DFT (r2SCAN) predicts that a Ga atom (bonded to 4 O; 3.05 Å from the defect) at an O vacancy (charge 0; the missing O was bonded to 1 In, 1 Ga and 1 Zn; nearest metals Zn at 1.7 Å, Ga at 1.7 Å, In at 2.5 Å, Ga at 2.6 Å and In at 2.9 Å) in InGaZnO4 (amorphous) (remark: not checked against measurements; a learned potential made the glass; includes a lasting rearrangement of the glass; with the core hole its sign may differ) has an initial-state chemical shift of the Ga 1s binding energy from its mean in the defect-free film of 0.33 eV and an initial-state ΔBE(Ga 1s) vs. the same atom without the defect of 0.24 eV.